Computed values

1. monoclinic zirconium(IV) oxide (space group P2₁/c), V_O defect, net charge +2, at the O lattice position having 3 Zr atoms 2.05 to 2.16 Å away: r2SCAN (remark: such values missed their lab check, which had only other elements) initial-state ΔEB(Zr 3d), defective minus perfect crystal, for a single atom 2.3 Å from the defect centre (lower signed value of 2 site types there) 0.38 eV, initial-state Zr 3d core-level binding energy shift relative to the pristine crystal, averaged over 2 atoms at 2.3 Å from the defect center (higher value of 2 inequivalent site types at that distance) 0.46 eV, initial-state Zr 3d BE shift vs. pristine bulk (one atom, 3.6 Å from defect center) 0.37 eV, initial-state Zr 3d BE shift vs. pristine bulk (one atom, 4.3 Å from defect center) 0.53 eV, initial-state Zr 3d BE shift vs. pristine bulk (one atom, 4.6 Å from defect center) 0.53 eV
2. Li adatom on a freestanding 2H-MoTe₂ monolayer: r²SCAN+rVV10 charge state with the lowest formation energy at midgap EF 1 e